(010) surface of NiSi (indexed in Pnma with b as the shortest axis), initially clean, following adsorption of 7.1 oxygen atoms per nm², cell area 1.13 nm²; r2SCAN+rVV10 (remark: a rebuilt layer, which a real surface needn't reach; from a provisional projection; the starting surface has a lower form); ⟨ICOHP⟩ before modification (intact back bonds to Ni and Si, surface Si receiving 1 added O) -2.30 eV; mean back-bond ICOHP after the modification step for surface silicon bearing 1 added O (intact bonds to nickel and silicon only) -2.37 eV